Simulation summary

| compound | space group | system | observed | functional | remark | E_surf [J/m²] |
|---|---|---|---|---|---|---|
| Ta2VC3 | Immm | (001) surface, 4.6 Å film | - | PBE | doubtful: it includes the strain energy of another functional's geometry | 3.48 |
| tetragonal In3Ga2 (100) surface | I4/mmm, No. 139 | thickness t = 6.9 Å | - | PET-OMat-S (machine-learned potential) | - | 0.36 |
| orthorhombic In2TeS (100) surface | Pmn21, No. 31 | thickness t = 8.5 Å | - | PBE | - | 0.33 |
| rock-salt magnesium oxide (001) surface | - | thickness t = 8.4 Å | surface energy = 1.2 J/m² ((001) face, extrapolated to 0 K, cleavage or contact angle) | MACE-MPA-0 (machine-learned potential) | - | 0.74 |
| tetragonal HfZrO4 (HZO) | I41/a, No. 88 | (110) facet, thickness t = 5.4 Å | - | MACE-MPA-0 (machine-learned potential) | - | 1.47 |
| rutile-type vanadium(II) fluoride (001) surface | - | thickness t = 8.2 Å | - | PBE+U | doubtful: it includes the strain energy of another functional's geometry | 1.05 |
| D022 vanadium trialuminide (100) surface | - | thickness t = 9.4 Å | - | PW91 | doubtful: it includes the strain energy of another functional's geometry | 1.85 |
| HfTaNbC3 | I4mm | (110) surface, 4.5 Å film | - | PET-OMat-S (machine-learned potential) | - | 1.53 |
| monoclinic BaHgPb (001) surface | C2/m, No. 12 | thickness t = 18.3 Å | - | PET-OMAD-S (machine-learned potential) | - | 0.38 |
| trigonal Au3AgIn (11-20) surface | P3m1, No. 156 | thickness t = 6.9 Å | - | LDA | doubtful: it includes the strain energy of another functional's geometry | 1.14 |
| cubic TiPtSi (110) surface | F-43m, No. 216 | thickness t = 10.4 Å | - | revTPSS | doubtful: it includes the strain energy of another functional's geometry | 2.26 |
| YScIn2N4 | R-3m | (11-20) surface, 8.3 Å film | - | LDA | doubtful: it includes the strain energy of another functional's geometry | 2.24 |
| orthorhombic TiWO5 (100) surface | Pmn21, No. 31 | thickness t = 5.7 Å | - | r2SCAN | doubtful: it includes the strain energy of another functional's geometry | 0.74 |
| GaB2As3 | Cmc21 | (110) surface, 5.4 Å film | - | PET-MAD-S 1.6 (machine-learned potential) | - | 0.92 |
| MgZn2-type ZrRe2 (10-10) surface | - | thickness t = 13.7 Å | - | r2SCAN | doubtful: it includes the strain energy of another functional's geometry | 2.84 |
| LiMnPO4 | I-4 | (100) surface, 4.8 Å film | - | LDA | doubtful: it includes the strain energy of another functional's geometry | 0.60 |
| orthorhombic TaW2 (001) surface | Fmmm, No. 69 | thickness t = 20.2 Å | - | LDA | doubtful: it includes the strain energy of another functional's geometry | 3.64 |
| In2CS | P3m1 | (11-20) surface, 5.7 Å film | - | rSCAN | doubtful: it includes the strain energy of another functional's geometry | 0.94 |
| trigonal CSi3 (11-20) surface | P3m1, No. 156 | thickness t = 3.4 Å | - | MACE-MPA-0 (machine-learned potential) | - | 0.77 |
| trigonal Mg2ZnO3 (10-10) surface | P-3m1, No. 164 | thickness t = 7.7 Å | - | rigid-ion Morse (force field) | - | 2.77 |
| wurtzite AlAs | P63mc | (10-10) surface, 10.4 Å film | - | rSCAN | - | 0.75 |
| tetragonal Hf4N3 (100) surface | I4/mmm, No. 139 | thickness t = 11.2 Å | - | MACE-MPA-0 (machine-learned potential) | - | 1.63 |
| monoclinic Cu3Al (010) surface | P21/m, No. 11 | thickness t = 5.4 Å | - | PBEsol | - | 1.71 |
| orthorhombic Sn2CGe (100) surface | Pmn21, No. 31 | thickness t = 7.8 Å | - | PBEsol | - | 0.89 |
| Rh | Fm-3m | (001) surface, 17.2 Å film | - | MEAM (force field) | - | 2.91 |
| monoclinic HfSnS4 (100) surface | P21, No. 4 | thickness t = 12.4 Å | - | PBEsol | - | 0.53 |
| orthorhombic PdNiSi (010) surface | Amm2, No. 38 | thickness t = 11.2 Å | - | PBEsol | - | 1.78 |
| rhombohedral InGaN2 (11-20) surface | R3m, No. 160 | thickness t = 6.8 Å | - | r2SCAN | doubtful: it includes the strain energy of another functional's geometry | 1.46 |
| scotlandite (lead sulfite) | - | (010) facet, thickness t = 5.3 Å | - | PBEsol | - | 0.30 |
| rutile germanium dioxide (100) surface | P42/mnm, No. 136 | thickness t = 17.7 Å | - | r2SCAN | - | 1.19 |
| rhombohedral CaHgF2I2 (11-20) surface | R-3m, No. 166 | thickness t = 7.8 Å | - | PET-MAD-S 1.6 (machine-learned potential) | - | 0.02 |
| cubic Li2AgAl (110) surface | F-43m, No. 216 | thickness t = 6.6 Å | - | PBEsol | - | 0.98 |